Calculated properties

Task: estimate the PBEsol result for tetragonal RhAg$_{8}$ (space group I4/mmm).
Answer: density of states within about 0.4 eV of the Fermi energy 0.472 states/eV per atom

Task: estimate the HISS result for the (100) face of orthorhombic Ti$_{3}$Ga (space group Pmmn) (t$_{film}$ = 4.6 Å).
Answer: density of states within about 0.2 eV of the Fermi energy 1.123 states/eV per atom

Task: estimate the SOGGA result for a neutral vacancy on the copper sublattice in hexagonal La$_{2}$Cu$_{3}$Si (space group P6$_{3}$/mmc) (cell size N$_{atoms}$ = 36).
Answer: density of states within about 0.4 eV of the Fermi energy 0.472 states/eV per atom

Q: What does PBEsol give for the (100) face of tetragonal YAgSe$_{2}$ (space group P$\bar{4}$2$_{1}$m) (t$_{film}$ = 13.2 Å)?
A: The IP is 5.86 eV.

Task: estimate the r2SCAN+rVV10 result for an indium atom occupying an aluminum lattice site (site 3 of 4) in monoclinic TiNi$_{2}$Al$_{5}$ (space group P2/m) (on 1 of 20 sublattice sites) (remark: doubtful: it includes the strain energy of another functional's geometry).
Answer: substitutional energy 0.96 eV

Task: estimate the HSE06 result for the (110) surface of Ta4Al5 (space group I4/mmm) (12.5 Å film).
Answer: calculated band gap 0.00 eV

Task: estimate the HSEsol result for a (100) film of Sc2Ni6Si (about 8 Å thick (on the ordered crystal's own axes), with Pt for the outermost Ni).
Answer: calculated band gap 0.00 eV

Task: estimate the evGW0@r2SCAN result for monoclinic ordered CuInS$_{1.5}$Te$_{0.5}$ (space group C2).
Answer: calculated maximum gap around the Fermi energy 0.287 eV and calculated HOMO-LUMO gap 0.287 eV

Task: estimate the PBEsol result for the (11-20) surface of Y2SiSe (space group R-3m) (6.1 Å film).
Answer: surface energy 1.44 J m⁻²

Q: What does r2SCAN+SOC give for the neutral niobium self-interstitial in monoclinic NbW$_{3}$S$_{3}$Se$_{5}$ (space group Pm) (cell size N$_{atoms}$ = 24) (remark: doubtful: the cells may differ in a second way, such as a distortion that only some of them made, so their differences needn't come from the stated change)?
A: The density of states within about 0.4 eV of the Fermi energy is 0.286 states/eV per atom.

Task: estimate the HSE06 result for the (101) face of scheelite-type YVO$_{4}$ (space group I4$_{1}$/a) (t$_{film}$ = 4.6 Å).
Answer: average nearest-neighbor distance 1.777 Å, slab thickness d between the centres of the outermost atoms 4.086 Å and shortest interatomic contact 1.668 Å

Q: What does WC give for the (010) face of orthorhombic ordered Hf$_{0.2}$Zr$_{0.4}$Ti$_{0.4}$N (space group Immm) (t$_{film}$ = 8.9 Å)?
A: The density of states within about 0.2 eV of the Fermi energy is 0.495 states/eV per atom.

Q: What does r²SCAN give for the (100) face of orthorhombic UVC$_{2}$ (space group Pnma) (t$_{film}$ = 5.5 Å) (remark: doubtful)?
A: The workfunction is 3.23 eV.

Task: estimate the PBEsol result for the (100) face of orthorhombic MgCd$_{2}$S$_{3}$ (space group Cmc2$_{1}$) (t$_{film}$ = 18.4 Å).
Answer: electron affinity χ 4.31 eV

Q: What does HSE06 give for tetragonal CeNi$_{2}$Si$_{2}$ (space group I4/mmm)?
A: The calculated band gap is 0.00 eV.
Measurements on CeNi2Si2 (I4/mmm) find a band gap of 0 eV (a metal, no gap).

Task: estimate the LDA result for TiVAl2 (space group I4/mmm).
Answer: density of states within about 0.2 eV of the Fermi energy 0.732 states/eV per atom and mean Fermi velocity ⟨v$_{F}$⟩ 3.259 10⁵ m/s

Task: estimate the PBEsol result for Sr substituting for Ba in Ba2NdCu2NbO8 (space group P4/mmm) (1 in 4).
Answer: substitutional energy 0.19 eV

Task: estimate the r2SCAN+SOC result for neutral vanadium on the germanium site in cubic V$_{6}$IrGe (space group Pm$\bar{3}$) (cell size N$_{atoms}$ = 32).
Answer: density of states within about 0.4 eV of the Fermi energy 0.889 states/eV per atom

Q: What does r2SCAN-L give for a freestanding sheet of rhombohedral Co$_{3}$NiO$_{8}$ (space group R$\bar{3}$m) (layer count 2)?
A: The workfunction is 7.82 eV.

Task: estimate the r²SCAN result for cubic Tl₂PtCl₆ (space group Fm-3m).
Answer: calculated band gap 1.84 eV

Task: estimate the AM05 result for the (101) surface of PtAuSn4 (space group P4/mmm) (7.6 Å film) (remark: doubtful).
Answer: density of states within about 0.2 eV of the Fermi energy 0.384 states/eV per atom

Task: estimate the LDA result for the (100) surface of Zr3Al2 (space group P42/mnm) (15.2 Å film).
Answer: calculated band gap 0.00 eV
When bulk Zr3Al2 (P42/mnm) is measured, the band gap is 0 eV (metallic, no gap).

Q: What does LDA give for hexagonal PdAg$_{3}$ (space group P6$_{3}$/mmc)?
A: The density of states within about 0.4 eV of the Fermi energy is 0.289 states/eV per atom.

Task: estimate the PET-OMat-S+D3(BJ) (machine-learned potential) result for a freestanding sheet of monoclinic CdPSe$_{2}$S (space group C2/m) (1-layer).
Answer: ΔE$_{f}$ -0.30 eV/atom